DFT results

- aluminium antimonide (AlSb) [P63/mmc, hexagonal], (0001)-plane biaxial strain: +2%: HSEsol lowest optical phonon frequency at Γ (imaginary shown as negative) 112.4 1/cm
- Pt3La4O8 [I4/mmm, tetragonal], lattice parameters set to La4Ni3O8 values: DFT-r2SCAN lowest optical phonon frequency at Γ (imaginary shown as negative) -116.4 1/cm
- Zn6S3Se2Te [P3m1], +1.5% biaxial strain in the (0001) plane, other dimensions held: DFT-PBEsol lowest optical phonon frequency at Γ (imaginary shown as negative) 31.76 1/cm
- hcp Fe [P63/mmc], -0.75% biaxial strain in the (11-20) plane: PET-OMat-S (machine-learned potential) lowest optical phonon frequency at Γ (imaginary shown as negative) 265.9 1/cm
- TiSn2Te6 [P-3m1, trigonal]: r²SCAN+D3(BJ) lowest optical phonon frequency at Γ (imaginary shown as negative) 16.94 1/cm
- Al2CuAgTe4 [I-4, tetragonal]: DFT-PBEsol lowest optical phonon frequency at Γ (imaginary shown as negative) 43.10 1/cm
- CoSn [P63/mmc]: DFT-r2SCAN lowest optical phonon frequency at Γ (imaginary shown as negative) 146.6 1/cm
- CV2 [P-3m1, trigonal], [0001] axis strained uniaxially by +2%: GFN1-xTB (tight binding) lowest optical phonon frequency at Γ (imaginary shown as negative) 146.3 1/cm